vdW-DF3-opt2 gives tetragonal IrRhPt10 (space group I4/mmm) a DOS near EF (about ±0.4 eV) of 1.496 states/eV per atom and a ΔE_mix vs. P4/mmm RhPt5 and P4/mmm IrPt5 of -2.466 meV per atom.
vdW-DF3-opt1 predicts that monoclinic Sc3HfZr2Ni6 (space group C2/m) (+2% biaxial strain in (001), no Poisson relaxation) has a DOS near EF (about ±0.4 eV) of 0.903 states/eV per atom.
PBEsol predicts that trigonal Hf2Ti3MoN6 (space group P-3m1) has a DOS near EF (about ±0.4 eV) of 0.478 states/eV per atom, a polycrystalline shear modulus in the Voigt-Reuss-Hill approximation of 165.2 GPa, a Hill-averaged Young's modulus of 417.6 GPa, an elastic constant C11 of 494.4 GPa, an elastic constant C12 of 160.2 GPa and an elastic constant C13 of 219.3 GPa.
r2SCAN predicts that rhombohedral Pt3Se8 (space group R-3) has a DOS near EF (about ±0.4 eV) of 0.463 states/eV per atom.
r2SCAN predicts that Fe2SnSi3 (space group I4mm) has a DOS near EF (about ±0.4 eV) of 0.428 states/eV per atom, a spin polarization near EF of -5.58 %, a maximum phonon frequency at Γ (simulation cell) of 468.2 cm⁻¹, a maximum local spin moment of 1.234 Bohr magnetons and a ΔE_mix vs. P4/mmm FeSi2 and P4/mmm FeSn2 of 149.5 meV per atom.
r2SCAN gives monoclinic K2SrNi2S4 (space group C2/m) a DOS near EF (about ±0.4 eV) of 0.401 states/eV per atom, a spin polarization near EF of -22.68 % and a maximum local spin moment of 1.156 Bohr magnetons.
LDA predicts that NbW3Se7Te (space group P3m1) has a DOS near EF (about ±0.4 eV) of 0.256 states/eV per atom.
v2-sregTM predicts that rhombohedral Fe2AlGa3O8 (space group R-3m) (remark: not the ground state) has a DOS near EF (about ±0.4 eV) of 0.389 states/eV per atom, a spin polarization near EF of -99.36 % and a maximum local spin moment of 3.519 Bohr magnetons.